## InAuSe2 (P3m1, trigonal)
MACE-MPA-0 (machine-learned potential) results
bulk modulus: 29 GPa

## PbSi3C4 (Pmm2, orthorhombic)
PET-MAD-S 1.6 (machine-learned potential) results
bulk modulus: 190 GPa

## Pb2CGe (P-4m2, tetragonal)
optB88-vdW results
bulk modulus: 46 GPa

## Zr3NbO8 (I4/mmm, tetragonal)
r²SCAN results
bulk modulus: 263 GPa

## Cs2SeBr6 (Fm-3m, cubic)
r²SCAN results
bulk modulus: 12 GPa

## Zn2SSe (P-4m2)
PBEsol results
bulk modulus: 72 GPa

## AuPt (R-3m, rhombohedral)
r²SCAN results
bulk modulus: 210 GPa

## PtCu3 (Pm-3m)
PBEsol results
bulk modulus: 197 GPa

## SnGaZr6 (P-6m2, hexagonal)
PET-OMat-S (machine-learned potential) results
bulk modulus: 96 GPa

## simple cubic Bi
PBEsol results
bulk modulus: 55 GPa
expt.: Bi (I, R-3m): bulk modulus 31.5 GPa

## PbSc2Si (Pmn2_1, orthorhombic)
PET-OMat-S (machine-learned potential) results
bulk modulus: 69 GPa

## KAg2I3 (Cmcm)
SevenNet-0 (machine-learned potential) results
bulk modulus: 9 GPa